* TiTaAl2 [Cmmm]: DFT-r2SCAN cell length a 5.626 Å, b-axis length 8.195 Å, c-axis lattice parameter 2.824 Å, theoretical density 7.213 g cm⁻³, average nearest-neighbour interatomic distance 2.813 Å
* Ga₃Cu₃SiSe₈ [P-4, no. 81]: DFT-HSE06 cell length a 5.656 Å, c-axis lattice parameter 10.68 Å, theoretical density 5.152 g cm⁻³, average nearest-neighbour interatomic distance 2.383 Å
* polar orthorhombic HfO₂ [Pca2₁, no. 29], under biaxial strain of -1% in the (001) plane: DFT-r2SCAN cell length a 5.194 Å, b-axis length 4.980 Å, c-axis lattice parameter 5.091 Å, theoretical density 10.62 g cm⁻³, average nearest-neighbour interatomic distance 2.052 Å, d_min(Hf–first shell) 2.022 Å; vs expt.: unstrained HfO2 (phase not stated): density = 10.2 g/cm³
* In2Ga2N3Sb [R3m], at 16 GPa: DFT-r2SCAN (remark: doubtful: the cell may not be fully relaxed) cell length a 3.240 Å, c-axis lattice parameter 39.97 Å
* AlInPSb [R3m, no. 160]: DFT-r2SCAN cell length a 4.228 Å, c-axis lattice parameter 21.17 Å, theoretical density 4.478 g cm⁻³, average nearest-neighbour interatomic distance 2.564 Å, d_min(Al–first shell) 2.522 Å, longest Al–neighbour distance in the first coordination sphere 2.655 Å
* BiSbTe₅ [Cm, no. 8], -3% uniaxial deformation along [010]: r²SCAN+D3(BJ) cell length a 15.40 Å, b-axis length 4.073 Å, c-axis lattice parameter 9.373 Å, theoretical density 6.138 g cm⁻³, average nearest-neighbour interatomic distance 2.918 Å, d_min(Sb–first shell) 2.851 Å
* Ba₄PBiO [I4mm, no. 107]: DFT-HSE06 cell length a 5.166 Å, c-axis lattice parameter 18.35 Å, theoretical density 5.461 g cm⁻³, average nearest-neighbour interatomic distance 2.895 Å, d_min(Ba–first shell) 2.520 Å, longest Ba–neighbour distance in the first coordination sphere 3.209 Å
* magnesium silver aluminum sulfide Mg₂AgAlS₄ [I-42m, no. 121]: DFT-PBEsol cell length a 5.660 Å, c-axis lattice parameter 10.78 Å, theoretical density 2.997 g cm⁻³, average nearest-neighbour interatomic distance 2.338 Å